DFT results

Q: What does r2SCAN meta-GGA give for an added Mn atom in HfB2 (space group P6/mmm) (having taken the site of one B, which it pushed off)?
A: The μ(Mn) is 1.79 μB, the relaxation volume ΔV_rel is 24.2 Å^3 and the d_min(Mn-B) is 1.90 angstrom.